Computed values

The etch step (*O)2Si(OH)2 + H2O(g) + H2O(g) → (*O)Si(OH)3 + *OH + H2O(g) (H2O breaking the Si-O back bond, with a second H2O as the proton's relay; once the site has reacted with 1 H2O) on α-quartz SiO2(10-10) with 7.6 vicinal silanols per nm² (lateral cell size: 1.31 nm²) was studied in HSE06-D3(BJ)//r2SCAN+rVV10 with a CCSD(T) cluster correction (remark: not checked against measurements), where its co-adsorption energy of both molecules before reaction (negative if bound) equals -1.29 eV, its reaction energy (from the separated reactants to the separated products) equals 0.30 eV and its reaction energy (from the separated reactants to the adsorbed products, before desorption) equals -0.11 eV.

The etch step (*N)2(*NH)SiBr + HF(g) + H2O(g) → (*N)2SiBrF···*NH2 + H2O(g) (HF adding across the Si-N back bond (to *NH), with H2O as the proton's relay) on β-Si3N4(0001) with a mixed termination of 6.0 NH2 nm⁻² and 6.0 NH nm⁻² (lateral cell size: 1.50 nm²) was studied in RPBE//r2SCAN+rVV10 (remark: not checked against measurements; a proton is already shared or passed in the adsorbed state), where its co-adsorption energy of both molecules before reaction (negative if bound) equals -0.75 eV.